CoNiB (space group #46), biaxially strained by -0.8% in the (001) plane
functional: DFT (PBEsol)
distance from cobalt to the furthest atom in its first coordination sphere: 2.644 Å
relative change in the (001) interplanar spacing: 0.776 %

RuCoNi₂Si₈ (space group #8), +2% uniaxial deformation along [100]
functional: DFT (PBEsol)
distance from cobalt to the furthest atom in its first coordination sphere: 2.338 Å
mean transverse strain ε_trans: -0.559 %

VFe₆Co₅ (space group #65)
functional: DFT (PBE)
remark: doubtful
distance from cobalt to the furthest atom in its first coordination sphere: 2.481 Å

Fe₄Co (space group #69)
functional: DFT (PBE)
distance from cobalt to the furthest atom in its first coordination sphere: 2.460 Å

olivine-type LiCoPO₄, +3% uniaxial deformation along [010]
functional: DFT (PBE)
distance from cobalt to the furthest atom in its first coordination sphere: 2.321 Å
mean transverse strain ε_trans: -0.739 %

Fe₂Co₃PtNi₆ (space group #6), biaxially strained by -1% in the (010) plane
functional: DFT (PBEsol)
distance from cobalt to the furthest atom in its first coordination sphere: 2.585 Å
relative change in the (010) interplanar spacing: 1.236 %

Co₃NiB₂ (space group #42)
functional: DFT (PBE)
distance from cobalt to the furthest atom in its first coordination sphere: 2.686 Å

ordered CoNiSi₀.₅Ge₀.₅ (space group #6), -0.75% uniaxial deformation along [001]
functional: DFT (PBEsol)
distance from cobalt to the furthest atom in its first coordination sphere: 2.754 Å
mean transverse strain ε_trans: 0.263 %

CoZnSiO₄ (space group #74), biaxially strained by -1% in the (100) plane
functional: DFT (PBEsol)
distance from cobalt to the furthest atom in its first coordination sphere: 1.985 Å
relative change in the (100) interplanar spacing: 0.758 %

Ba2H6CoO6 (space group P21/c), +2.4% biaxial strain in the (010) plane
functional: DFT (PBE)
distance from cobalt to the furthest atom in its first coordination sphere: 2.133 Å
relative change in the (010) interplanar spacing: -2.299 %

NiCo₃Si₈ (space group #65), biaxially strained by -0.8% in the (010) plane
functional: DFT (PBE)
distance from cobalt to the furthest atom in its first coordination sphere: 2.324 Å
relative change in the (010) interplanar spacing: 1.016 %

SnPtCo₂O₄ (space group #12), biaxially strained by +0.8% in the (001) plane
functional: DFT (PBEsol)
distance from cobalt to the furthest atom in its first coordination sphere: 1.923 Å
relative change in the (001) interplanar spacing: -0.744 %

IrCo₄Al₇ (space group #47), biaxially strained by +0.5% in the (001) plane
functional: DFT (PBE)
distance from cobalt to the furthest atom in its first coordination sphere: 2.754 Å
relative change in the (001) interplanar spacing: -0.194 %

CoNiCuAl3 (space group Cmcm), at 9 GPa
functional: DFT (r2SCAN)
distance from cobalt to the furthest atom in its first coordination sphere: 2.892 Å
dilatation ΔV/V: -4.933 %

CoGe2 (space group Cmce), -0.5% uniaxial strain along [010]
functional: DFT (PBEsol)
distance from cobalt to the furthest atom in its first coordination sphere: 2.517 Å
mean transverse strain ε_trans: 0.140 %

CoWP (space group Pnma)
functional: DFT (r2SCAN)
distance from cobalt to the furthest atom in its first coordination sphere: 2.319 Å

CoNi₃Si₈ (space group #65)
functional: DFT (PBEsol)
distance from cobalt to the furthest atom in its first coordination sphere: 2.301 Å

VCoAg (space group #44)
functional: DFT (PBE)
remark: doubtful
distance from cobalt to the furthest atom in its first coordination sphere: 2.381 Å

W2CoPt (space group Pmm2)
functional: DFT (r2SCAN)
distance from cobalt to the furthest atom in its first coordination sphere: 2.812 Å

Fe₇Co (space group #10), biaxially strained by -0.8% in the (100) plane
functional: DFT (PBE)
distance from cobalt to the furthest atom in its first coordination sphere: 2.477 Å
relative change in the (100) interplanar spacing: 0.655 %

Co4GeSi3 (space group P21), +3.6% uniaxial strain along [010]
functional: DFT (r2SCAN)
distance from cobalt to the furthest atom in its first coordination sphere: 2.448 Å
mean transverse strain ε_trans: -1.209 %

Fe₅Co₃B₄ (space group #8), biaxially strained by -2.4% in the (010) plane
functional: DFT (LDA)
distance from cobalt to the furthest atom in its first coordination sphere: 2.643 Å
relative change in the (010) interplanar spacing: 2.592 %

TiMoCoAl (space group #47)
functional: DFT (PBE)
distance from cobalt to the furthest atom in its first coordination sphere: 3.205 Å

FeCo₂NiB₄ (space group #6), +2% uniaxial deformation along [010]
functional: DFT (PBEsol)
distance from cobalt to the furthest atom in its first coordination sphere: 2.156 Å
mean transverse strain ε_trans: -0.671 %

Fe2Co (space group Fmmm)
functional: DFT (PBEsol)
distance from cobalt to the furthest atom in its first coordination sphere: 2.425 Å

ordered Co₂Hf₀.₅Zr₀.₅Si₂ (space group #12), -1% uniaxial deformation along [100]
functional: DFT (PBEsol)
distance from cobalt to the furthest atom in its first coordination sphere: 2.226 Å
mean transverse strain ε_trans: 0.289 %

NbMoRuCo (space group Pmmm), -0.5% biaxial strain in the (100) plane
functional: DFT (PBEsol)
distance from cobalt to the furthest atom in its first coordination sphere: 2.735 Å
relative change in the (100) interplanar spacing: 0.637 %

ordered PtCoGe₀.₅Si₁.₅ (space group #6), biaxially strained by +2.4% in the (001) plane
functional: DFT (PBEsol)
distance from cobalt to the furthest atom in its first coordination sphere: 2.910 Å
relative change in the (001) interplanar spacing: -2.239 %

Co₅Pd (space group #38)
functional: DFT (PBEsol)
distance from cobalt to the furthest atom in its first coordination sphere: 2.597 Å

RuCo4Si10 (space group Immm), +0.75% biaxial strain in the (001) plane
functional: DFT (PBE)
distance from cobalt to the furthest atom in its first coordination sphere: 2.344 Å
relative change in the (001) interplanar spacing: -0.895 %

VCoSi (space group #62)
functional: DFT (PBE)
distance from cobalt to the furthest atom in its first coordination sphere: 2.280 Å

Fe₄Co₃Pt (space group #65), -2% uniaxial deformation along [010]
functional: DFT (PBE)
distance from cobalt to the furthest atom in its first coordination sphere: 2.499 Å
mean transverse strain ε_trans: 0.914 %